CH3I(a) → CH3(a) + I(a) on TiN(100)-N/Ti; rev-vdW-DF2; C-I bond length in the transition state (breaking bond) 2.72 Å; ν‡ (magnitude of the imaginary frequency, fixed slab) 298 1/cm; net QTAIM charge on the adsorbate in the transition state -0.54 e; ΔZPE‡ (forward) -0.08 eV
CH3I(ads) → CH3(ads) + I(ads) on Al-terminated γ-TiAl(110); rev-vdW-DF2; C-I bond length in the transition state (breaking bond) 2.64 Å; ν‡ (magnitude of the imaginary frequency, fixed slab) 365 1/cm; net QTAIM charge on the adsorbate in the transition state -0.46 e; ΔZPE‡ (forward) -0.06 eV
CH3I(a) → CH3(a) + I(a) on Al3Sc(111)-Al/Sc; rev-vdW-DF2; C-I bond length in the transition state (breaking bond) 2.83 Å; ν‡ (magnitude of the imaginary frequency, fixed slab) 298 1/cm; net QTAIM charge on the adsorbate in the transition state -0.57 e; ΔZPE‡ (forward) -0.08 eV